* a-Al2O3/HfMo interface: r²SCAN (remark: a learned potential made the glass) work function of the parted electrode 3.55 eV, unrelaxed work of separation 3.66 J/m²
* Fm-3m ScAs(100) on Pnma CaZrO3(001): r2SCAN+rVV10 (remark: this method failed a lab check: work of separation) work of separation 1.13 J/m²
* hexagonal Ti2InN(0001)/cubic MgO(100) interface: r2SCAN+rVV10 with HSE06 band edges (remark: this method failed a lab check: a barrier's change between two metals on one substrate) electron barrier 2.51 eV, hole barrier 4.18 eV
* trigonal PtTe2(0001)/hexagonal GaN(10-10) interface: r2SCAN+rVV10 with HSE06 band edges (remark: this method failed a lab check: a barrier's change between two metals on one substrate) electron barrier 1.60 eV, hole barrier 1.60 eV